First-principles data

hexagonal lanthanum(III) oxide, Y incorporated on the La sublattice (Y_La), charge -1, spin 1/2, about Cs symmetry, nucleus: O with 1 Y at 2.28 Å and 3 La at 2.30 to 2.35 Å, 4.57 Å from the atom with the most spin; r²SCAN on HSE06 geometries (remark: the defect's images may have set the spin's place); ¹⁷O quadrupolar coupling constant CQ: 0.82 MHz; ∫(ρ↑ − ρ↓) dV over the atom's Voronoi cell: 0.058 electrons
hydroxylated HfO2 (monoclinic) (001), 7.6 bridging OH/nm^2, reaction O-H* + MgCp2 → O-Mg(C5H5)* + CpH (first ligand exchange), 1.06 nm² surface cell; r²SCAN+rVV10 (remark: not checked against measurements); adsorption energy before reaction (negative if bound): -1.19 eV; reaction energy with both reactants and products at infinite separation: -1.04 eV; energy change from the separated reactants to the separated products, at the energetically preferred site found: -1.85 eV; E(adsorbed products) − E(separated reactants), before desorption: -1.57 eV; E_des (product): 0.53 eV
superlattice of alternating (100) layers of anatase TiO2 and HfO2, 2 and 2 cation planes in turn, stress-free, space group Pmna; HSE06 on r²SCAN+rVV10 geometries (remark: not checked against measurements; functionals give different space groups); calculated energy band gap: 4.36 eV
cuprous iodide (F-43m, no. 216), sheared along [1-10] on (111), cell otherwise free to relax; DFT (r2SCAN); length of the most stretched Cu–I bond at 17.5% shear strain: 2.625 Å; length of the most stretched Cu–I bond at 21% shear strain: 2.636 Å; length of the most stretched Cu–I bond at 24.5% shear strain: 2.648 Å; length of the most stretched Cu–I bond at 28% shear strain: 2.661 Å; length of the most stretched Cu–I bond at 31.5% shear strain: 2.679 Å; length of the most stretched Cu–I bond at 35% shear strain: 2.701 Å
rutile titania, Ni incorporated on the Ti sublattice (Ni_Ti), charge -2, spin 1, about D2h symmetry, nucleus: O with 2 Ti at 1.86 to 1.87 Å and 1 Ni at 2.05 Å, 2.05 Å from the atom with the most spin, mean of 4 alike; DD-PBE0 on HSE06 geometries; ¹⁷O Fermi contact term: -19.1 MHz; axial component of the ¹⁷O hyperfine tensor, (A∥ − A_iso)/2: -4.23 MHz; ¹⁷O quadrupolar coupling constant CQ: 1.58 MHz; ∫(ρ↑ − ρ↓) dV over the atom's Voronoi cell: 0.043 electrons
atomic I adsorbed on Al-terminated D023-ZrAl3(110); rev-vdW-DF2; adsorption zero-point energy difference, adsorbed minus free state: 0.01 eV; net QTAIM charge on the adsorbate: -0.73 e; adsorption-induced work function change at a coverage of one adsorbate per 1.47 nm²: 0.10 eV; highest harmonic vibrational frequency of the adsorbate: 108 cm-1
added F atom at a regular Ge-Ge bond near the GeO2/Ge(001) interface, distance from interface 1 into the Ge: 1.1 Å; TASK (remark: one site in one model; one charge is only metastable; the same calculation in HSE06 missed its lab check); 0/-1 trap level above the germanium valence band edge: -0.12 eV
Cl-passivated Si(100) (2×1), one Cl per dimer atom, after 3.4 per nm² of Cl-to-F exchange, one impact of a neutral 25 eV Ar atom, impinging normally, impact parameters 1.55 Å (F, 1.5 Å above the top) and 1.89 Å (Si, at the top), slab 0 K; r²SCAN molecular dynamics (remark: not checked against measurements; one trajectory, not a mean); number of target bonds broken and not re-formed: 0.00
amorphous Ni60Nb40 with one Nb atom replaced by Li, avg. over sites; PBEsol on r²SCAN geometries (remark: not checked against measurements; a learned potential made the glass; only 2 sites gave a value; sites were chosen for an easy hop of the host's atom); binding energy with an adjacent niobium vacancy, positive when binding is favorable: -0.09 eV; energy barrier for hopping into an adjacent Nb vacancy: 0.31 eV
wurtzite GaN (P63mc), Rh on Ga's site, charge -1, spin 3/2, about C3v symmetry, nucleus: N with 4 Ga at 1.95 to 1.96 Å, 3.24 Å from the atom with the most spin; r²SCAN on HSE06 geometries; ¹⁴N quadrupole coupling constant e²qQ/h: 0.02 MHz; ∫(ρ↑ − ρ↓) dV over the atom's Voronoi cell: 0.015 electrons
a-InGaZnO (In:Ga:Zn = 1:3:2), O atom (bonded to 2 In and 2 Ga; 3.18 Å from the defect) at an O vacancy holding one H (charge +1; as H on metal; the missing O was bonded to 2 Ga and 1 Zn; nearest metals Ga at 1.8 Å, Ga at 1.9 Å, Zn at 2.2 Å, Ga at 2.9 Å and Zn at 3.4 Å); LAK on r²SCAN geometries (remark: such values missed their lab check; a learned potential made the glass); ¹⁷O NMR quadrupolar coupling parameter C_Q: -3.29 MHz
monoclinic ZrO2 (P21/c), Ta on Zr's site next to a vacancy of O, in its lowest form at each charge; DD-r²SCAN (remark: not checked against measurements); defect relaxation volume for q = 0: -4.6 Å³
polar orthorhombic Hf0.5Zr0.5O2(111) thin film (space group Pca2_1) with iridium (111) top and bottom electrodes shorted together, 6 cation planes thick, ordered alloy, fcc Ir strained to fit the film, abrupt single-domain model, polarization counted from cubic fluorite, polarized from bottom to top, with one O vacancy just above cation plane 1 from the bottom (by its place in the cubic fluorite), on a site that is fourfold in the bulk, one per 45 Å², neutral cell; RPBE on r²SCAN+rVV10 geometries (remark: not checked against measurements; includes a local reversal of the film's polarization); E_f(vacancy) (vs. O2 at 0 K, uncorrected): 3.29 eV
gaseous GeH3(OMe), name: methoxygermane; binary-encounter-Bethe (BEB) theory on G0W0 levels//ωB97X-D3(BJ) (remark: not checked against measurements); σ_ion (total, electron impact, 100 eV): 9.02 Å²; σ_ion (total, electron impact, 200 eV): 7.12 Å²; σ_ion (total, electron impact, 500 eV): 4.15 Å²; σ_ion (total, electron impact, 1000 eV): 2.51 Å²
gallium(III) phosphide, vacancy-Cd pair (V_Ga–Cd_Ga), charge -2, atom: Cd with 4 P at 2.50 to 2.76 Å, part of the defect; DFT (r2SCAN); ground-state partial charge on cadmium from Bader analysis: 0.63 e
sinoite (disilicon dinitride oxide), vanadium incorporated on the Si sublattice, charge -2, spin 3/2, about C1 symmetry, nucleus: N with 2 Si at 1.65 Å and 1 V at 2.05 Å, 2.05 Å from the atom with the most spin; r²SCAN on HSE06 geometries; ¹⁴N quadrupole coupling constant e²qQ/h: 1.19 MHz; ∫(ρ↑ − ρ↓) dV over the atom's Voronoi cell: 0.061 electrons